First-principles data

When the surface reaction CH3CH2CH2C_ads → CH3CH2CHC_ads + H_ads on single-crystal Ru(0001) is calculated with RPBE//rev-vdW-DF2 (remark: not checked against measurements), the energy change of the surface reaction, each species adsorbed on its own is -0.08 eV.

When C on N's site next to a vacancy of N in β-Si3N4 in P63/m (charge +1, spin 1/2, on the N site with 3 Si at a mean 1.74 Å and the N site with 3 Si at a mean 1.74 Å, about C1 symmetry, nucleus: Si with 3 N at 1.73 to 1.75 Å and 1 C at 1.85 Å, 1.85 Å from the atom with the most spin) is calculated with r2SCAN on HSE06 geometries (remark: this charge is never the stable one; the isotropic part lacks core polarization), the A_iso(²⁹Si) is 35.9 MHz and the anisotropic HF interaction constant b for ²⁹Si (defined by A∥ = a + 2b) is -0.98 MHz.

When gaseous ZrF2Cl2 (name: dichlorodifluorozirconium) is calculated with ωB97M-V//ωB97X-D3(BJ), the VIE is 12.24 eV.

We ran LAK with a full core hole on r2SCAN geometries on an O atom (neighbours In at 2.02 Å (which has 4 O), In at 2.06 Å (5 O), In at 2.16 Å (6 O)) in amorphous In-Ga-O with In:Ga = 1:1 (non-defective cell, melt-quench realization 1, spectrum broadened by 1 eV, photon energies calibrated using the experimental ZnO peak) (remark: such values missed their lab check; a learned potential made the glass) and found that its X-ray absorption onset E_onset at the O K edge (0.25 Mb criterion) is 531.25 eV, its centre of gravity of the oxygen K-edge X-ray absorption spectrum over 528–548 eV is 538.01 eV, its position of the 1st of 3 absorption peaks at the O K edge is 533.7 eV, its absorption peak position E_peak at the O K edge (peak 2 of 3) is 536.1 eV and its energy of the 3rd of 3 absorption maxima at the oxygen K edge is 541.1 eV.

We ran DFT (PBEsol) on phosphorus at the coincidence-lattice interface of rhodium (111) with the (0001) face of β-phase Si3N4 (interfacial solute density of one atom per 1.56 nm², 25:3 surface cells in coincidence at 30°, Si3N4 side strained by 2% and 2%) (remark: the same calculation in r2SCAN missed its lab check; an idealized interface, with no sites tried inside the Si3N4; includes a transfer of charge that parted faces wouldn't have) and found that its Rice-Wang change in work of separation per solute atom, solute on the Si3N4 fracture surface (negative if embrittling) is 2.06 eV.

When acetic acid adsorbed on Si(111), with one Cl on each top Si atom (molecular adsorption, coverage 0.87 nm⁻²) is calculated with rev-vdW-DF2//r2SCAN+rVV10 (remark: not checked against measurements), the energy of adsorption, negative when adsorption is favorable is -0.22 eV.

We ran ωB97M-V//ωB97X-D3(BJ) on the gas-phase ion-pair dissociation e⁻ + Si(O)H2 → SiH2⁺ + O⁻ + e⁻ (remark: not checked against measurements) and found that its minimum energy thermochemically required for the reaction at 0 K is 13.77 eV.

When HF-induced splitting of Si(OSiH3)(OH)2-OSiH3 (SiO2 model cluster) at its Si–O bond under aqueous conditions (explicit solvation by 3 further H2O, 1 mol dm⁻³ etchant, by an associative mechanism) is calculated with ωB97M-V/C-PCM//B3LYP-D4 (remark: this method missed its lab check; in ωB97M-V/SMD it lies below a neighboring minimum, so is no barrier from that side), the relative free energy of the second transition structure (H transfer) at 25 °C, with the sum of the isolated reactants set to zero is 46.4 kJ/mol.

We ran scalar-relativistic r2SCAN on an isolated system of one neutral boron atom and one neutral yttrium atom (most stable electronic state found, plus sign indicates excess positive charge on the Y side) and found that its permanent dipole moment (PDM) at R = 0.4 Å is 0.52 D, its permanent dipole moment (PDM) at R = 0.45 Å is 0.69 D, its permanent dipole moment (PDM) at R = 0.5 Å is 0.93 D, its permanent dipole moment (PDM) at R = 0.6 Å is 1.60 D, its permanent dipole moment (PDM) at R = 0.7 Å is 2.47 D and its permanent dipole moment (PDM) at R = 0.8 Å is 3.38 D.

When a C atom (in a molecule with no bond to the surface; bonded to H, 2 C and Co; one of 5 alike) of intact adsorbed CoCp(CO)2 on hydroxylated α-cristobalite SiO2(101) (single silanols, 4.9 OH/nm²) (surface coverage 0.61 nm⁻²) is calculated with r2SCAN on r2SCAN+rVV10 geometries, the ground-state QTAIM charge of C is -0.07 e, the C Bader charge (core-hole state, incl. hole charge) is -1.22 e, the gain in QTAIM electron population of the adsorbate due to the core hole (exaggerates the charge transfer) is 0.06 and the spread of initial-state C 1s binding-energy shifts over like sites (maximum minus minimum) is 0.31 eV.

We ran scalar-relativistic r2SCAN on an isolated system of one neutral xenon atom and one neutral cesium atom (lowest-energy electronic state found) and found that its highest occupied one-electron energy level at an internuclear separation of 3.75 Å is -2.18 eV and its highest occupied one-electron energy level at an internuclear separation of 4 Å is -2.20 eV.

We ran r2SCAN-D4//ωB97X-D3(BJ) on the gas-phase dissociative electron attachment e⁻ + Zr(NMe2)2 → Zr(NMe2) + NMe2⁻ (remark: not checked against measurements; a ground state's spin is unsure) and found that its minimum energy thermochemically required for the reaction at 0 K is 3.43 eV.

When the gas-phase reaction ZnH(OEt) → ZnH(OH) + C2H4 is calculated with transition-state theory on CCSD(T)//PBE0-D3(BJ) (remark: not checked against measurements), the log10 k_uni (s⁻¹) in the high-pressure limit at 200 °C is -15.1, the log10 k_uni (s⁻¹) in the high-pressure limit at 300 °C is -10.0 and the log10 k_uni (s⁻¹) in the high-pressure limit at 400 °C is -6.5.

We ran optB88-vdW//rev-vdW-DF2 on CH3C(O)O adsorbed on Ir(211) (remark: the same calculation in rev-vdW-DF2 missed its lab check) and found that its formation energy relative to CH4(g), H2O(g) and H2(g) is 0.59 eV.

We ran DFT (r2SCAN) on O vacancy with added H near the amorphous HfO2/amorphous In2O3 interface (at a depth of 0.6 Å in amorphous In2O3 from interface 1) (remark: one site in one model; a lower structure may be missing; the passivant doesn't stay bonded at the defect; includes a wider rearrangement of the stack; not checked against measurements) and found that its reaction energy of passivation with H2 as the atomic reservoir, EF at midgap of amorphous In2O3 (negative if exothermic) is -1.71 eV.

When the reaction cyclo[C(CH2CH3)(SiH)CHCHCHCH]* → cyclo[C(CH2CH3)(Si)CHCHCHCH]* + H* on Ni/Si-terminated NiSi(010) (axes b < a < c) is calculated with harmonic transition-state theory on optB88-vdW//rev-vdW-DF2 (remark: the same calculation in rev-vdW-DF2 missed its lab check on barriers), the decadic logarithm of the forward rate coefficient in s⁻¹ at 200 °C is 8.4, the decadic logarithm of the forward rate coefficient in s⁻¹ at 300 °C is 9.3, the decadic logarithm of the forward rate coefficient in s⁻¹ at 400 °C is 9.9 and the base-10 logarithm of the per-site reverse rate constant in s⁻¹ at 300 °C and unit coverages is 8.9.

When gaseous ZrF(OH)2⁻ (singlet, anion of: fluorodihydroxozirconium) is calculated with ωB97X-D3(BJ), the E_ZPE is 0.681 eV, the harmonic wavenumber of the lowest-frequency vibration is 87 1/cm and the highest harmonic frequency is 4002 1/cm.

We ran r2SCAN+rVV10 on beryllium-doped ZrO2 in the polar Pca2_1 phase, Be on 3.12% of cation sites with compensating V_O on 1.56% of O sites ((111) thin film under +2% biaxial strain, one quasirandom Zr31BeO63 supercell) (remark: not checked against measurements) and found that its average low-frequency dielectric constant at constant strain is 28.5, its ε⊥ (static, normal to the film plane, fixed strain) is 30.0, its average high-frequency dielectric constant ε∞ is 4.94, its ε11^S (static, a = long axis) is 21.8, its constant-strain static dielectric constant, b-axis component is 29.5 and its εc at fixed strain (static, polar axis) is 34.3.

When an O atom (neighbours Ga at 1.85 Å (which has 4 O), Ga at 1.88 Å (4 O), In at 2.20 Å (6 O)) in underdense amorphous InGaZnO4 of density 4.75 g/cm³ (melt-quench model no. 6, without defects) is calculated with LAK ΔSCF on r2SCAN geometries (remark: not checked against measurements; a learned potential made the glass), the O 1s XPS binding energy shift vs. the mean over O atoms in the defect-free film is -0.07 eV.

We ran RPBE//rev-vdW-DF2 on the bond-breaking step that turns adsorbed CH3C(C)CH2 into adsorbed CH3C(C)CH plus hydrogen adatom on Al/Co-terminated CoAl(110) and found that its forward barrier Ea,fwd, referenced to the adsorbed reactant is 0.94 eV.

We ran rev-vdW-DF2 on r2SCAN+rVV10 geometries on one H2O molecule in non-crystalline Si4O5N2 (lowest-energy solute site in one amorphous cell, centred 2.26 Å from the nearest atom of the solute-free host, minimum solute–host separation r(H–O) = 2.05 Å) (remark: not checked against measurements; a learned potential made the glass; for the intact gas, which may also react with the glass) and found that its solution energy (relative to the free gas, negative if bound) is -0.75 eV.

When oxygen interstitial close to the amorphous SiO2/amorphous InGaZnO4 interface (host a-SiO2, depth from interface 2: 1.6 Å, bonded neighbors: 2 O at q = +2, 2 Si at q = -2) is calculated with TASK (remark: one site in one model; the defect moves or rebonds away from this site; not converged with the cell's size; its depth differs with its charge; the same calculation in HSE06 missed its lab check), the disproportionation energy U_eff for 2 D^q → D^(q+1) + D^(q−1), q = 0 is 2.37 eV.

We ran DFT (r2SCAN) on Ru at the Σ3 (112)[1-10] symmetric tilt grain boundary in fcc Cu (most stable site, one solute atom per 0.63 nm²) and found that its distance from the Ru solute to the nearest Cu atom is 2.49 Å, its net Bader charge of the Ru solute is -0.21 e and its V_Voronoi of the Ru solute is 12.4 Å³.

When the reaction Mo(NMe2)4 → Mo(NMe2)3* + NMe2* (Mo(NMe2)4 = tetrakis(dimethylamido)molybdenum) at a full inhibitor layer of aniline (bound by aniline → C6H6N* + ½ H2; 2.0 per nm²), less one molecule per cell, on bare W(110) slab (cell footprint 1.48 nm²) is calculated with rev-vdW-DF2//r2SCAN+rVV10 (remark: not checked against measurements), the energy of the transition state with respect to the separated reactants is -2.36 eV, the energy barrier with respect to the adsorbed state is 0.07 eV, the inhibitor-induced shift in transition-state energy (inhibited minus uninhibited surface, each at its best site) is 1.88 eV and the reaction energy with the products still adsorbed, referenced to the separated reactants is -3.00 eV.

When the reaction SiH3CH3(g) → SiH3* + CH3* (dissociative adsorption) at two bonded surface atoms (bare Ge and bare Ge) on otherwise H-terminated Ge(110) (cell cross-section 1.36 nm² parallel to the surface) is calculated with rev-vdW-DF2//r2SCAN+rVV10 (remark: r2SCAN+rVV10 missed its lab check on barriers), the activation energy with respect to the adsorbed reactant is 1.69 eV, the ETS − E(separated reactants) is 1.33 eV, the backward reaction barrier is 2.44 eV and the overall reaction barrier, maximum energy rise from any state to a subsequent state is 1.69 eV.

When gaseous MoCl5(NMe3)⁻ (triplet, anion of: pentachloro(trimethylamine)molybdenum) is calculated with ωB97X-D3(BJ), the shortest centre–ligand Mo–Cl bond distance is 2.332 Å, the largest Mo–Cl separation between centre and ligand is 2.357 Å, the distance between Mo and N is 2.396 Å, the smallest Cl–Mo–Cl valence angle is 87 deg, the maximum Cl-Mo-Cl angle is 176 deg and the smallest angle subtended at molybdenum by its chlorine and nitrogen neighbours is 85 deg.

When the gas-phase dissociation GaHI → GaI + H is calculated with PBE0-D3(BJ)//ωB97X-D3(BJ) (remark: not checked against measurements), the BDE(0 K) is 1.06 eV.

When the reaction CHCN* → CH* + CN* on Mo(110) is calculated with rev-vdW-DF2, the length of the breaking C-C bond at the TS is 1.97 Å, the magnitude of the imaginary frequency at the transition state in the rigid-slab approximation is 343 1/cm, the net Bader charge on the adsorbate in the activated complex is -1.93 e and the ZPE difference between transition state and initial state is -0.05 eV.

We ran PBE0-D3(BJ)//ωB97X-D3(BJ) on gaseous ZrMe3⁻ (singlet, anion of: trimethylzirconium) and found that its singlet-to-triplet electronic energy change is 0.24 eV.

When the gas-phase reaction InH2(OEt) → InH(OEt) + H is calculated with a collision-limit estimate on ωB97M(2)//PBE0-D3(BJ) (remark: not checked against measurements), the upper limit of log10 k∞ (k∞ in s⁻¹) at 200 °C is -15.7, the upper limit of log10 k∞ (k∞ in s⁻¹) at 300 °C is -10.1 and the upper limit of log10 k∞ (k∞ in s⁻¹) at 400 °C is -6.1.

We ran LAK with a full core hole on r2SCAN geometries on an O atom (neighbours Zn at 2.02 Å (which has 5 O), In at 2.15 Å (6 O), In at 2.17 Å (6 O), In at 2.20 Å (5 O)) in amorphous InGaZnO_x (In/Ga/Zn molar ratio 4/1/1) (defect-free melt-quenched model 4, after rearrangement to a lower-energy configuration, 1 eV broadening, energies calibrated against the measured peak of ZnO) (remark: such values missed their lab check; a learned potential made the glass) and found that its X-ray absorption onset E_onset at the O K edge (0.25 Mb criterion) is 531.99 eV, its centre of gravity of the oxygen K-edge X-ray absorption spectrum over 528–548 eV is 538.42 eV, its position of the 1st of 2 absorption peaks at the O K edge is 534.8 eV and its absorption peak position E_peak at the O K edge (peak 2 of 2) is 537.1 eV.

We ran hybrid DFT (HSE06) on C on O's site next to C on O's site in monoclinic HfO2 in P21/c (in its lowest form at each charge) (remark: not checked against measurements) and found that its algebraically smallest eigenvalue of Pij, the elastic dipole tensor, in the +2 charge state with EF at the valence-band edge (positive if the crystal expands) is 2.3 eV, its intermediate principal value of the elastic dipole tensor (positive = expansive) for charge state +2, Fermi level at the VBM is 3.5 eV and its most positive principal value of the elastic dipole tensor for charge state +2, Fermi level pinned at the VBM (positive for an expansive defect) is 10.0 eV.